First-principles data

1. As2CsMg4P (P4/mmm), at a pressure of 4.5 GPa: HISS computed bandgap 1.84 eV